Simulation summary

chromium at the Σ5 (001) twist grain boundary in face-centered cubic rhodium, areal solute density 1/0.72 nm⁻² by PBEsol (remark: the same calculation in r2SCAN missed its lab check) → ΔE_seg for the most stable segregation site, bulk Rh substitutional reference (negative = attractive) -0.12 eV